Computed values

Compound & System & Method & Remark & Result \\
\hline
gaseous POBr⁺ & doublet, cation of: bromooxophosphorus & ωB97X-D3(BJ) & - & harmonic wavenumber (mode 1 of 3 in ascending order) 235 cm-1; harmonic wavenumber (mode 2 of 3 in ascending order) 425 cm-1; harmonic wavenumber (mode 3 of 3 in ascending order) 1322 cm-1 \\
gaseous TaOI2⁺ & singlet, cation of: diiodooxotantalum & ωB97X-D3(BJ) & - & harmonic wavenumber (mode 1 of 6 in ascending order) 59 cm-1; harmonic wavenumber (mode 2 of 6 in ascending order) 153 cm-1; harmonic wavenumber (mode 3 of 6 in ascending order) 204 cm-1; harmonic wavenumber (mode 4 of 6 in ascending order) 249 cm-1; harmonic wavenumber (mode 5 of 6 in ascending order) 287 cm-1; harmonic wavenumber (mode 6 of 6 in ascending order) 1088 cm-1 \\
2×1-reconstructed (100) face of silicon with one hydrogen atom chemisorbed on every dimer atom & band of the rock of CH3 bonded to N (the 3rd highest in wavenumber of 3 such; 4 modes per cell) at the reacting site after the step Si-H* + HfCp(NMe2)3 → Si-Hf(C5H5)(NMe2)2* + HNMe2, 1.2 nm² surface cell & rev-vdW-DF2 & the product may have lower forms & harmonic wavenumber (intensity-weighted mean) 1045 cm-1 \\
hydroxylated (0001) surface of α-Al$_2$O$_3$ at a bridging OH coverage of 15.3 nm⁻² & band of the bend of OH bonded to two Al and Hf (the lower in wavenumber of 2 such; 2 modes per cell) at the reacting site after the step O-H* + HfCl4 → O-HfCl3* + HCl, 1.4 nm² surface cell & r2SCAN+rVV10 & such values missed their lab check in r2SCAN+rVV10; the product may have lower forms & harmonic wavenumber (intensity-weighted mean) 869 cm-1; harmonic wavenumber with D in place of H 680 cm-1 \\
gaseous Ni(CO)⁺ & doublet, cation of: carbonylnickel & ωB97X-D3(BJ) & - & harmonic wavenumber (mode 1 of 4 in ascending order) 299 cm-1; harmonic wavenumber (mode 2 of 4 in ascending order) 299 cm-1; harmonic wavenumber (mode 3 of 4 in ascending order) 343 cm-1; harmonic wavenumber (mode 4 of 4 in ascending order) 2338 cm-1 \\
clean Ru(0001) & band of the up-and-down vibration of H bonded to three Ru (one mode per cell) at the reacting site before the step Br* + H* → HBr (earlier: HBr dissociates at a bond to H), 1.0 nm² surface cell & PBEsol & such values missed their lab check in r2SCAN+rVV10 & harmonic wavenumber 1144 cm-1 \\
hydroxylated (101) face of α-cristobalite SiO$_2$ with 4.9 OH nm⁻² present as single silanols & band of the antisymmetric Hf-Cl stretch of Cl bonded to Hf (the lower in wavenumber of 2 such; one mode per cell) at the reacting site after the step Hf-O-H* + HfCl4 → Hf-O-HfCl3* + HCl (earlier: HfCl4 binds at O-H and loses Cl as HCl, then H2O replaces the grafted group's Cl with OH, releasing HCl (three times)), 1.6 nm² surface cell & r2SCAN+rVV10 & such values missed their lab check in r2SCAN+rVV10; the product may have lower forms; less sure, as it couples to atoms that were held & harmonic wavenumber 312 cm-1 \\
bare AlN(10-10) & band of the skeletal bend at Al bonded to four N (mixed with the antisymmetric Al-N stretch of N bonded to three Al and Si; skeletal bend at Si bonded to three C and N; the lower in wavenumber of 2 such; one mode per cell) at the reacting site after the step SiMe3(NMe2) → SiMe3* + NMe2*, 0.9 nm² surface cell & rev-vdW-DF2 & the product may have lower forms & harmonic wavenumber 596 cm-1 \\